First-principles data

| formula | space group | system | functional | remark | result |
|---|---|---|---|---|---|
| Ge1 S3 Sc6 Se2 | No. 12 | (0 1 0)-oriented surface, 16.8 Å film | DFT-HSE06 | - | work function 2.93 eV |
| Ba2 Cu1 Pt1 | No. 160 | (11-20)-oriented surface, 8.9 Å film | DFT (LDA) | - | work function 2.82 eV |
| BaIrSbO6 | P312 | (11-20) surface, 5.3 Å film | GAM | - | net moment 0.00 μB per atom |
| Bi1 Se4 Tl5 | No. 12 | (1 0 0)-oriented surface, 8.4 Å film | DFT-r2SCAN | - | electron affinity 3.61 eV |
| La3 P2 S1 | No. 164 | neutral antisite P on the S sublattice (PS), 54-atom cell, from the pure elements | DFT-HSE06 | doubtful: it includes the strain energy of another functional's geometry | defect formation energy 1.20 eV |
| tetragonal iron disilicide | - | Cd at the Fe position (CdFe), 1 in 8 | DFT-PBEsol | - | lattice constant a 2.740 Å; lattice constant c 5.151 Å; mean distance from the doped site to its 8 nearest neighbours 2.586 Å; change in volume per atom 5.574 % |
| Sn3SiO8 | Immm | Bi substituting for Sn (site 1 of 2), 1 in 9 | AM05 | - | calculated widest gap near the Fermi level 0.550 eV; calculated gap between filled and empty levels 0.000 eV |
| Co3Cu | P4/mmm | (110) surface, 5.2 Å film | DFT-r2SCAN | - | density of states within about 0.2 eV of the Fermi level 0.786 states/eV per atom; spin polarisation near the Fermi level -60.87 %; largest spin moment on one atom 2.022 μB |
| tetragonal silver gallium disulfide | - | Pd at the Ag position (PdAg), 12.5% Pd | DFT-PBEsol | - | net spin moment of the cell 0.992 μB; largest spin moment on one atom 0.442 μB |
| Rb2TeBr6 | I4/m | (101) surface, 6.2 Å film | DFT-PBEsol | - | surface energy 0.06 J/m² |
| Br5 Li3 Tl2 | No. 12 | (0 1 0)-oriented surface, 6.3 Å film | DFT-r2SCAN | - | calculated smallest direct gap 3.662 eV |
| K1 Na1 O6 Ru2 | No. 15 | (0 0 1)-oriented surface, 13.7 Å film | DFT (LDA) | not the ground state | ionization potential 4.53 eV |